Computed values

compound, space group, case, theory, remark, result
BaSbTe2F, P4/mmm, -, PET-MAD-S 1.6 (machine-learned potential), without LO-TO splitting, highest zone-center phonon frequency 144 cm⁻¹
TaCu5, P-62m, +1% uniaxial strain along [0001], ADP (force field), doubtful: it relaxed to a cell whose proportions differ from the given one's by over 8%, volume 13.9 Å³ per atom